{"compound": "MoFeCo3Cu3", "space_group": "P-4m2, no. 115", "method": "LDA", "magnetic moment per atom [Bohr magnetons per atom]": 0.51}
{"compound": "Sc2CuO4", "space_group": "R3m, no. 160", "method": "PBEsol", "remark": "doubtful", "magnetic moment per atom [Bohr magnetons per atom]": 0.14}
{"compound": "FeMnPtNi", "space_group": "Pmmm, no. 47", "system": "+3% isotropic strain within the (001) plane", "method": "PBE", "magnetic moment per atom [Bohr magnetons per atom]": 0.00}
{"compound": "W4VN5", "space_group": "I4/m, no. 87", "system": "under 4.5 GPa pressure", "method": "PBEsol", "remark": "doubtful", "magnetic moment per atom [Bohr magnetons per atom]": 0.21}